MACE-MPA-0 (machine-learned potential) predicts that a hexagonal close-packed Re(11$\bar{2}$0) slab (6.9 Å film) has a surface energy of 3.2 J/m².

PBE gives a corundum-type In$_{2}$O$_{3}$(0001) slab in R$\bar{3}$c (9.7 Å film) (remark: doubtful: it includes the strain energy of another functional's geometry) a surface energy of 1.1 J/m².

PBEsol predicts that an ordered MoGe$_{0.5}$Si$_{1.5}$(010) slab in Amm2 (4.6 Å film) has a surface energy of 2.2 J/m².

PBE gives the (11-20) surface of InGaBAs3 in P3m1 (3.9 Å film) a surface energy of 0.2 J/m².

SevenNet-l3i5 (machine-learned potential) gives a N$_{2}$WZr(11$\bar{2}$0) slab in P$\bar{6}$m2 (5.5 Å film) a surface energy of 0.6 J/m².

LDA gives the (100) surface of Li3GaAl2O6 in C2/m (13.0 Å film) (remark: doubtful: it includes the strain energy of another functional's geometry) a surface energy of 2.5 J/m².

PBEsol predicts that a B1 ClCs(110) slab (12.2 Å film) has a surface energy of 0.2 J/m².

MACE-MPA-0 (machine-learned potential) predicts that a pseudobrookite Fe$_{2}$O$_{5}$Ti(001) slab (10.1 Å film) (remark: not the ground state) has a surface energy of 0.9 J/m².

PET-OMat-S (machine-learned potential) predicts that an AgAl$_{2}$Pd(110) slab in Fm$\bar{3}$m (4.4 Å film) has a surface energy of 0.8 J/m².

PET-OMAD-S+D3(BJ) (machine-learned potential) gives an ordered GaAs$_{0.6}$Sb$_{0.4}$(100) slab in C2 (4.7 Å film) a surface energy of 1.1 J/m².

PBE predicts that an ordered GeS$_{0.5}$Te$_{0.5}$(010) slab in Cm (12.1 Å film) has a surface energy of 0.2 J/m².

PBE predicts that the (11-20) surface of Ge5SiC2 in P3m1 (9.0 Å film) (remark: doubtful: it includes the strain energy of another functional's geometry) has a surface energy of 0.5 J/m².